First-principles data

When rhombohedral Au₅Sn [R32] (-4.5% uniaxial strain along [1-100], other dimensions held) is calculated with PBE, the mean nearest-neighbour distance is 2.846 angstrom, the minimum first-shell coordination distance d_min of Sn is 2.852 angstrom and the longest Sn bond length in the first coordination shell is 2.979 angstrom.
We ran PBE on monoclinic Sn₂Si₄C₅Ge [Pm] (+1% uniaxial strain along [100], other dimensions held) and found that its mean nearest-neighbour distance is 1.980 angstrom, its minimum first-shell coordination distance d_min of C is 1.885 angstrom and its longest C bond length in the first coordination shell is 2.239 angstrom.